Simulation summary

1. ScGe2NbO8 in I-4, neutral niobium-on-germanium antisite defect (site 1 of 2), simulation box of 24 atoms: r2SCANh calculated widest gap near the Fermi level 3.212 eV, calculated gap between filled and empty levels 0.000 eV, net spin moment of the cell 1 μB, largest spin moment on one atom 0.445 μB
2. ordered Hf0.5Zr0.5C (010) in Pmmn, slab thickness = 4.6 Å: PET-OMat-S (machine-learned potential) surface energy 1.70 J/m²
3. ordered NbWS2.5Se1.5 in P3m1: r2SCAN+rVV10 (remark: doubtful) density of states within about 0.4 eV of the Fermi level 0.357 states/eV per atom
4. orthorhombic Ca3NAs (001), slab thickness = 10.0 Å: PBEsol+D3 (remark: doubtful: it includes the strain energy of another functional's geometry) surface energy 1.22 J/m²
5. WHfCN (11-20) in P3m1, slab thickness = 8.9 Å: PET-OMAD-S (machine-learned potential) surface energy 2.89 J/m²
6. γ-Nb4N3 in I4/mmm: DFT-PBEsol lattice constant a 4.359 Å, lattice constant c 8.581 Å, density 8.426 g/cm³, mean distance to the nearest neighbour 2.155 Å, shortest distance between two atoms 2.145 Å [lab value: a = 4.386, c = 8.683 Å (γ); NbN0.75 (alloy, tetragonal, I4/mmm): density = 8.32 g/cm³ (300 K, 42.9 at.% N)]
7. AuBiO3 (010) in Ama2, slab thickness = 6.6 Å: DFT-PBEsol ionization potential 5.46 eV
8. ordered Cd0.25Mg0.25Zn0.5O in Pm: DFT-PBE hole mass (harmonic mean over directions) 0.587 m_e